DFT results

DFT-r2SCAN gives a freestanding 0.84 nm thick membrane with (10-10) surface orientation, made of molybdenum phosphide (space group P-6m2, hexagonal) (6 atomic planes, asymmetric terminations, P-terminated upper surface with an ordered array of 9.7 H adatoms per nm², 300 K, current parallel to [0001], site-projected within atomic spheres) a relative contribution of atomic layer 6 from the top (molybdenum) to the ballistic conductance of 39.3 %. transition-state theory on rev-vdW-DF2//r2SCAN+rVV10 gives the reaction O-H* + Hf(MeCp)2Me(OMe) → O-Hf(MeCp)2Me* + MeOH (Hf(MeCp)2Me(OMe) = methoxo(methyl)bis(methylcyclopentadienyl)hafnium) at a full inhibitor layer of aniline (bound by aniline + OH* → C6H6N* + H2O; 4.2 per nm²), less one molecule per cell, on a-HfO2 with an OH site density of 6.7 sites/nm² (1.19 nm² supercell, gas pressure 10 Pa) (remark: not checked against measurements; a surface atom is drawn up, over an unknown barrier; an unconfirmed saddle; one patch of a glass that a learned potential made; with estimated vibrations) an Arrhenius activation energy of the surface reaction starting from the adsorbed state at 250 °C of 2.08 eV, a log10 of the rate constant from the adsorbed state in s⁻¹ at 250 °C of -9.2, a decadic logarithm of the reverse reaction rate constant, k in s⁻¹, at 250 °C of 6.8 and a log10 of the reaction probability at 250 °C of -22.0. LAK on r2SCAN geometries gives an In atom (bonded to 5 O at 2.07 to 2.28 Å) (the lower in coupling of 2 such) in non-crystalline In–Ga–Zn oxide with [In]:[Ga]:[Zn] = 10:1:1 (sample 1, generated by quenching, no defect introduced) (remark: such values missed their lab check, which had only other elements; a learned potential made the glass) a ¹¹⁵In nuclear quadrupole coupling constant (C_Q) of 136 MHz. r2SCAN+SOC + Boltzmann transport with a constant relaxation time predicts that HgTl (space group Pm-3m, cubic) (crystal structure from r2SCAN) (remark: the same calculation in r2SCAN missed its lab check on Hall coefficients for a constant mean free path) has a low-field ordinary Hall constant at 295 K (positive if hole-like) of -2.24 ×10⁻¹⁰ m³/C.